Compound	Symmetry	System	Theory	Remark	Result
ordered In1.5Al0.5O3	Cm, no. 8	-	SevenNet-0 (machine-learned potential)	doubtful: it relaxed to a cell whose proportions differ from the given one's by over 8%; without LO-TO splitting	highest optical phonon frequency at Γ 661 1/cm
HfTiMoS6	-	sheet	GGA-PBE	doubtful	WF 5.65 eV